Calculated properties

Crystal; System; Functional; Bader charge of O (ground state) [e]; Change in the Bader charge of O (from the perfect crystal) [e]
low quartz (silicon dioxide); Ge-B pair (GeSi–BSi), charge -1, atom: O with 1 B at 1.49 Å and 1 Ge at 1.71 Å, 1.5 Å from the defect; r²SCAN; -1.38; 0.25